First-principles data

We ran DFT-PBEsol on V2MgO5 (No. 63) (under 3 GPa pressure) and found that its calculated electronic band gap is 0.52 eV.

When Co4Ni3Ga (I4/mmm) is calculated with DFT-PBEsol, the a-axis lattice constant is 3.455 Å, the lattice parameter c is 14.31 Å, the calculated density is 9.364 g/cc, the mean nearest-neighbour (NN) spacing is 2.437 Å, the shortest bond length from Co to its first coordination sphere is 2.435 Å and the maximum distance from Co to its first-shell neighbors is 2.527 Å.